| Formula | System | Theory | Remark | Result |
|---|---|---|---|---|
| two-atom system of uncharged O and Xe in free space | lowest state found, φ defined by V(r) = (Z_1Z_2e²/4πε_0r)φ(r) | scalar-relativistic r2SCAN | not checked against measurements | V(r)/[Z₁Z₂e²/(4πε₀r)] at a separation of 0.2 Å 0.254; V(r)/[Z₁Z₂e²/(4πε₀r)] at a separation of 0.25 Å 0.196; V(r)/[Z₁Z₂e²/(4πε₀r)] at a separation of 0.3 Å 0.155; V(r)/[Z₁Z₂e²/(4πε₀r)] at a separation of 0.35 Å 0.126; V(r)/[Z₁Z₂e²/(4πε₀r)] at a separation of 0.4 Å 0.104; V(r)/[Z₁Z₂e²/(4πε₀r)] at a separation of 0.45 Å 0.0849 |
| two-atom system of uncharged Ni and W in free space | lowest state found, φ defined by V(r) = (Z_1Z_2e²/4πε_0r)φ(r) | scalar-relativistic r2SCAN | not checked against measurements | V(r)/[Z₁Z₂e²/(4πε₀r)] at a separation of 0.35 Å 0.0867; V(r)/[Z₁Z₂e²/(4πε₀r)] at a separation of 0.4 Å 0.0667; V(r)/[Z₁Z₂e²/(4πε₀r)] at a separation of 0.45 Å 0.0522; V(r)/[Z₁Z₂e²/(4πε₀r)] at a separation of 0.5 Å 0.0416; V(r)/[Z₁Z₂e²/(4πε₀r)] at a separation of 0.6 Å 0.0266; V(r)/[Z₁Z₂e²/(4πε₀r)] at a separation of 0.7 Å 0.0168 |
| two-atom system of uncharged Ir and Pb in free space | lowest state found, φ defined by V(r) = (Z_1Z_2e²/4πε_0r)φ(r) | scalar-relativistic r2SCAN | not checked against measurements; lacks spin-orbit coupling, which matters here | V(r)/[Z₁Z₂e²/(4πε₀r)] at a separation of 2 Å 4.84e-06; V(r)/[Z₁Z₂e²/(4πε₀r)] at a separation of 2.2 Å -6.87e-05; V(r)/[Z₁Z₂e²/(4πε₀r)] at a separation of 2.4 Å -9.67e-05 |
| two-atom system of uncharged Mn and As in free space | lowest state found, φ defined by V(r) = (Z_1Z_2e²/4πε_0r)φ(r) | scalar-relativistic r2SCAN | not checked against measurements | V(r)/[Z₁Z₂e²/(4πε₀r)] at a separation of 0.25 Å 0.183; V(r)/[Z₁Z₂e²/(4πε₀r)] at a separation of 0.3 Å 0.143; V(r)/[Z₁Z₂e²/(4πε₀r)] at a separation of 0.35 Å 0.115; V(r)/[Z₁Z₂e²/(4πε₀r)] at a separation of 0.4 Å 0.0894; V(r)/[Z₁Z₂e²/(4πε₀r)] at a separation of 0.45 Å 0.0696; V(r)/[Z₁Z₂e²/(4πε₀r)] at a separation of 0.5 Å 0.0553 |